Computed values

With r2SCAN, we obtain for the 197Au Mössbauer spectrum of Mg2Au2Ga3 (C2/m) a quadrupole splitting (QS) at the Au site of -0.74 mm/s, an EFG Vzz (Au) of -6.73 ×10²¹ V/m² and an EFG asymmetry parameter η at the Au site of 0.47. With r2SCAN with HSE06 band edges, we obtain for Mn on Ir's site in BiGaIr2S6 (P21/m) (site 2e at 0.25 0.25 0.75, in the growth that favours it most) (remark: further charges may be stable) a defect formation energy ΔHD,q (q = 0, EF = EV) of 0.30 eV and a defect formation energy ΔHD,q (q = -1, EF = EV) of 0.91 eV. With r2SCAN with HSE06 band edges, we obtain for Ge on the N site in cubic spinel Ge3N4 (host decomposition products as atomic reservoirs) a defect formation energy ΔHD,q (q = +3, EF = EV) of 0.96 eV. With HSE06, we obtain for a complex of an Al vacancy and H in an interstitial position in rhombohedral perovskite LaAlO3 (remark: the host may rearrange around v_Al–H_i(0); a level of v_Al–H_i may be missing) a (0/−2) transition level above the valence band of 1.01 eV and a (0/−2) transition level below the conduction band of 4.45 eV.